Calculated properties

crystal & symmetry & system & theory & remark & result \\
\hline
reaction Al(N(CH3)2)(Me-amd)* → Al(N(CH3)2)* + Me-amd* on Al-terminated RuAl(100) & - & Me-amd: N,N'-dimethylacetamidinate & rev-vdW-DF2 & this method puts whole depositions too far uphill & reaction energy for separately adsorbed reactants and products -0.18 eV \\
GaN & P6$_{3}$mc, #186 & Sn_Ga at an a-type edge threading dislocation, Burgers vector 1/3⟨11-20⟩, line along [0001], glide plane (1-100), core structure: 5/7 ring, one defect per 10.4 Å of line & HSE06 on r2SCAN geometries & the same calculation in r2SCAN missed its lab check in Si & E$_{b}$ to the dislocation (E$_{b}$ > 0 attractive), E$_{F}$ − E$_{VBM}$ = 1.6 eV 0.56 eV; E$_{b}$ to the dislocation (E$_{b}$ > 0 attractive), E$_{F}$ − E$_{VBM}$ = 2.8 eV 1.73 eV \\
CH$_{3}$CH$_{2}$CH$_{2}$* → CH$_{3}$CHCH$_{2}$* + H* on the Si-terminated CoSi$_{2}$(111) surface & - & - & rev-vdW-DF2 & - & d$_{TS}$(C-H), breaking bond 1.70 Å; ν$_{imag}$ of the transition state (magnitude, slab frozen) 353 1/cm; net Bader charge of the adsorbate at the transition state -0.36 e; ΔZPE‡ (forward) -0.19 eV \\
Hf$_{0.5}$Zr$_{0.5}$O$_{2}$ in the polar orthorhombic phase (space group Pca2_1, No. 29) with uncompensated V_O on 3.12% of O sites & - & (001) film at +2% biaxial strain, one quasi-random Hf16Zr16O62 cell, single domain, axis 1 the long one and 3 along the polarization as counted from fluorite & r2SCAN meta-GGA & not checked against measurements & piezoelectric stress constant e33 -2.35 C/m²; piezoelectric stress constant e31 -2.98 C/m²; piezoelectric stress constant e32 -1.98 C/m²; piezoelectric stress constant e15 -0.57 C/m²; piezoelectric stress constant e24 0.48 C/m² \\
water-solvated [Au(OH)$_{3}$(H$_{2}$O)] complex & - & square planar, singlet & ωB97M-V/SMD//B3LYP-D4 with 12 explicit outer waters & - & mean total intrinsic atomic orbital (IAO) charge of the outer-shell waters -0.02 e \\
surface reaction CH$_{2}$CCCH_ads → CH$_{2}$CC_ads + CH_ads over Rh(211) & - & - & optB88-vdW//rev-vdW-DF2 & the same calculation in rev-vdW-DF2 missed its lab check & energy barrier for the surface reaction from the adsorbed initial state 1.21 eV \\
gaseous TaO⁺ & - & triplet, cation of: tantalum monoxide & ωB97X-D3(BJ) & - & zero-point vibrational energy (ZPVE) 0.070 eV; harmonic vibrational wavenumber 1127 1/cm \\
gaseous Pb(NEtMe)4 & - & - & PBE0-D3(BJ) & - & minimum Pb-N distance from the central atom to a ligand 2.127 Å; maximum centre–ligand Pb–N bond distance 2.171 Å; partial charge on the central Pb from IAO population analysis 1.25 e; Q$_{Bader}$ of the central Pb 1.70 e \\